Within MVS, a neutral vacant La site in La<sub>2</sub>Ni<sub>4</sub>GeSi<sub>3</sub> (P-4m2, #115) (30 atoms per supercell) is found to have a density of states N(E) averaged over approximately E<sub>F</sub> ± 0.4 eV of 0.610 states/eV per atom.
A neutral H interstitial in Ti3Cr2Si3 (P63/mcm) (32-atom cell) was studied in WC (remark: doubtful: the average over energy may be far from the value at the Fermi level itself, and can even change the other way), where its density of states N(E) averaged over approximately E<sub>F</sub> ± 0.4 eV equals 0.817 states/eV per atom.
Within r2SCAN, Ru-site Au in URuGa<sub>5</sub> (P4/mmm, #123) (x_Au = 25%) (remark: not the ground state; doubtful) is found to have a density of states N(E) averaged over approximately E<sub>F</sub> ± 0.4 eV of 0.486 states/eV per atom, an electron spin polarization in an energy window around E<sub>F</sub> of 1.08 % and a maximum local spin moment of 2.379 μ_B.
Within r²SCAN+rVV10, a neutral Rh antisite on the Co site (next to 6 Co, 4 Pt and 2 Rh) in RhCo<sub>5</sub>Pt<sub>2</sub> (I4/mmm, #139) (32 atoms per supercell) is found to have a density of states N(E) averaged over approximately E<sub>F</sub> ± 0.4 eV of 0.879 states/eV per atom, an electron spin polarization in an energy window around E<sub>F</sub> of -64.06 %, a total spin moment per cell of 46.88 μ_B and a maximum local spin moment of 2.183 μ_B.
Within v2-sregTM, NbO (Pm-3m) is found to have a density of states N(E) averaged over approximately E<sub>F</sub> ± 0.4 eV of 0.403 states/eV per atom.
U-site Nb (10-fold site) in U<sub>3</sub>Al<sub>2</sub>Si<sub>3</sub> (I4cm, #108) (1 out of 12) was studied in AM05, where its density of states N(E) averaged over approximately E<sub>F</sub> ± 0.4 eV equals 1.609 states/eV per atom.
Within r2SCAN, neutral interstitial Cu in Ag<sub>6</sub>Cu (R-3m, #166) (28 atoms per supercell) is found to have a density of states N(E) averaged over approximately E<sub>F</sub> ± 0.4 eV of 0.249 states/eV per atom.
Sc6IrTe2 (P31m) was studied in r2SCAN, where its density of states N(E) averaged over approximately E<sub>F</sub> ± 0.4 eV equals 0.958 states/eV per atom.